First-principles data

S-decorated O vacancy near the interface of amorphous Al2O3 on amorphous InGaZnO4, 0.2 Å into the amorphous InGaZnO4 from interface 1 by HSE06 hybrid DFT (remark: one site in one model; a lower structure may be missing; includes a wider rearrangement of the stack; not checked against measurements) => S binding energy with EF at the valence band edge of a-InGaZnO4 (free-atom reference, positive = bound) 6.50 eV, sulfur binding energy (positive when bound, relative to the free atom) for a midgap Fermi level in amorphous InGaZnO4 3.88 eV
V_O with added S near the a-SiO2/a-InGaZnO4 interface (model 2), 1.2 Å into the amorphous InGaZnO4 from interface 1 by HISS (remark: one site in one model; includes a wider rearrangement of the stack; not checked against measurements) => detachment energy of sulfur as a free atom, with the charge state staying at 0 5.22 eV, Eb(S) at EF = EC of a-InGaZnO4 (vs. free S atom, Eb > 0 means bound) 5.22 eV